gaseous Zr(NMe2)3(StBu) | PBE0-D3(BJ) | permanent electric dipole moment 2.44 D | HOMO level -5.95 eV | computed energy difference between the LUMO and the HOMO 5.47 eV | zero point energy 964.9 kJ/mol | S° at T = 298 K 672 J/(mol K) | strongest infrared absorption peak, harmonic wavenumber 2970 cm-1